Si vacancy near the SiO2/Si(110) interface, d = 6.7 Å into Si from interface 1, 4 bonded Si neighbours
functional: DFT-HSE06
remark: one site in one model; this method missed its lab check
vertical level above valence band of Si (charge +1 to 0): 0.25 eV
relaxation energy after the vertical transition (charge +1 to 0): 0.06 eV
mass-weighted displacement ΔQ between the charge states (+1/0): 9.6 amu^½ Å

vacant N site near the junction of Si3N4 with the (001) surface of Si, a-Si3N4 side, 1.6 Å from interface 2, site with 3 Si nearest neighbors
functional: DFT-HSE06
remark: one site in one model; one charge is only metastable; the glass itself may hold the carrier; this method missed its lab check
vertical level above valence band of Si (charge -1 to 0): 0.59 eV
relaxation energy after the vertical transition (charge -1 to 0): 1.24 eV
mass-weighted displacement ΔQ between the charge states (0/-1): 3.1 amu^½ Å

undercoordinated Si atom with two Si neighbours and one O neighbour near the interface of an Al-doped HfO2/SiO2 stack on Si(001), at a depth of 0.6 Å in Si, measured from interface 1 between its upper (001) face and SiO2
functional: DFT-HSE06
remark: one site in one model; this method failed its lab check
vertical level above valence band of Si (charge +1 to 0): 0.79 eV
relaxation energy after the vertical transition (charge +1 to 0): 0.49 eV
vertical level above valence band of Si (charge 0 to +1): -0.24 eV
relaxation energy after the vertical transition (charge 0 to +1): 0.54 eV
mass-weighted displacement ΔQ between the charge states (+1/0): 3.2 amu^½ Å

vacant N site near the junction of Si4O5N2 with the (001) surface of Si, a-Si4O5N2 side, 1.0 Å from interface 2, site with 3 Si nearest neighbors
functional: DFT-HSE06
remark: one site in one model; the defect moves or rebonds away from this site; this method missed its lab check
vertical level above valence band of Si (charge +1 to 0): 0.75 eV
relaxation energy after the vertical transition (charge +1 to 0): 0.28 eV
vertical level above valence band of Si (charge 0 to +1): 0.21 eV
relaxation energy after the vertical transition (charge 0 to +1): 0.27 eV
mass-weighted displacement ΔQ between the charge states (+1/0): 2.8 amu^½ Å

Si dangling bond back-bonded to two Si and one O near the interface of the Hf0.5Zr0.5O2/SiO2/Si(001) stack, at a depth of 0.6 Å in Si, measured from interface 1 between its upper (001) face and SiO2
functional: DFT-HSE06
remark: one site in one model; this method failed its lab check
vertical level above valence band of Si (charge +1 to 0): 0.81 eV
relaxation energy after the vertical transition (charge +1 to 0): 0.40 eV
vertical level above valence band of Si (charge 0 to +1): -0.06 eV
relaxation energy after the vertical transition (charge 0 to +1): 0.47 eV
mass-weighted displacement ΔQ between the charge states (+1/0): 2.8 amu^½ Å

Si vacancy near the HfO2/Si(001) interface, Si region, 8.5 Å from its upper (001) boundary with HfO2 (interface no. 1), 4 Si in the site's first coordination shell
functional: DFT-HSE06
remark: one site in one model; one charge is only metastable; this method missed its lab check
vertical level above valence band of Si (charge +2 to +1): -0.02 eV
relaxation energy after the vertical transition (charge +2 to +1): 0.20 eV
vertical level above valence band of Si (charge +1 to +2): -0.40 eV
relaxation energy after the vertical transition (charge +1 to +2): 0.19 eV
mass-weighted displacement ΔQ between the charge states (+2/+1): 3.8 amu^½ Å

an O vacancy near the interface of Al2O3 on Si(001), 3.8 Å into the amorphous Al2O3 from interface 2, the lower (001) face of Si against Al2O3, at a site bonded to 3 Al
functional: DFT-HSE06
remark: one site in one model; one charge is only metastable; includes a wider rearrangement of the stack; not converged with the cell's size; this method missed its lab check; includes rebonding
vertical level above valence band of Si (charge +1 to 0): 1.25 eV
relaxation energy after the vertical transition (charge +1 to 0): 1.32 eV
mass-weighted displacement ΔQ between the charge states (+1/0): 3.1 amu^½ Å